Computed values

- wurtzite GaN co-doped with Zn (12.5% of cation sites) and Hf (12.5% of cation sites), stress-free, one quasi-random Ga36Zn6Hf6N48 cell, uniform polarization reversal through the layered hexagonal structure: DFT-LDA (remark: not checked against measurements) activation barrier for ferroelectric switching 307.1 meV per formula unit, energy difference between the reversed and initial states at fixed dopant positions -3.8 meV per formula unit, P_s = ΔP/2 along the c axis 127.2 μC/cm²